Calculations on an N atom (bonded to H and 2 C, and to Hf of the surface; donating an H bond to O) of intact adsorbed HNMe2 on OH-terminated m-HfO$_{2}$($\bar{1}$11) (terminal OH: 2.3 nm⁻², bridging OH: 2.3 nm⁻²) (θ = 0.76 nm⁻²) with r2SCAN+rVV10 yield a r(N-H) of 1.03 Å, a r(N-C) of 1.47 Å, a N–Hf bond length to the surface of 2.43 Å, a H···O distance as donor D in D–H···O of 1.88 Å and a z coordinate relative to the highest non-hydrogen atom of the slab without adsorbate of 0.6 Å.